First-principles data

With r2SCAN+rVV10, we obtain for one Ar atom in amorphous SiO2 (at one cell's bottleneck, in a ring of 8 Si and 8 O atoms, centred 2.03 Å from the nearest atom of the undisturbed glass, closest contact Ar to O 2.62 Å) (remark: a learned potential made the glass) a length of the jump through the saddle point of 7.2 angstrom, a maximum net displacement of a glass atom in the jump over the barrier of 0.3 angstrom, a migration energy Em for that individual jump from its shallower side, computed with coarser settings of 0.97 eV and a single-jump Ea from the more stable side (coarser settings) of 1.46 eV.